Calculated properties

compound	symmetry	case	functional	remark	result
wurtzite AlN with Zn on 12.5% of the cation sites and W on 4.17% of the cation sites	-	stress-free, one quasi-random Al40Zn6W2N48 cell, lowest unconstrained path found for polarization reversal in 48 formula units	HSE06 on r²SCAN+rVV10 geometries	-	theoretical energy gap (at the transition state) 1.9 eV
hexagonal NbN	P-6m2, No. 187	vacancy-mediated migration of Fe, substitutional on the Nb site, paired with V_Nb	optB86b-vdW on r²SCAN geometries	not checked against measurements	solute–vacancy binding enthalpy at 0 K (positive when the pair is bound) 0.11 eV
the reaction MoH2Cp2* → MoH2(Cp)* + (Cp)* on Mo/N-terminated β-Mo2N(001)	-	-	rev-vdW-DF2	this method missed its lab check; an adsorbate's ring lies on the surface, and has nearly left its metal; it probably has a faster way to split	ETS − EIS, with the adsorbed reactant as initial state 0.12 eV
amorphous In-Ga-Zn oxide (In:Ga:Zn = 2:1:3)	-	Zn atom (bonded to 4 O; 3.55 Å from the defect) at an O vacancy (charge +2; the missing O was bonded to 2 Ga and 2 Zn; nearest metals Ga at 1.9 Å, Zn at 2.4 Å, Ga at 2.4 Å, Zn at 2.5 Å and Zn at 3.6 Å)	r2SCAN	not checked against measurements; a learned potential made the glass; includes a lasting rearrangement of the glass; without the cell's charged background, about 0.2 eV higher per unit of positive charge; with the core hole its sign may differ	initial-state zinc 1s core-electron binding energy minus its mean value in the film without defects -0.41 eV; defect-induced initial-state shift in the Zn 1s binding energy of the same atom -0.04 eV